{"formula": "underdense amorphous InGaZnO4 of density 4.75 g/cm³", "case": "O atom (bonded to 1 In and 2 Ga; 2.78 Å from the defect) at an O vacancy holding one H (charge +1; as H on metal; the missing O was bonded to 2 Ga and 1 Zn; nearest metals Ga at 1.7 Å, Ga at 1.9 Å, Zn at 2.3 Å, Ga at 3.6 Å and In at 3.8 Å)", "xc": "r²SCAN", "remark": "such values missed their lab check; a learned potential made the glass", "C_Q(¹⁷O) [MHz]": 5.61, "electric-field-gradient (EFG) asymmetry η": 0.39}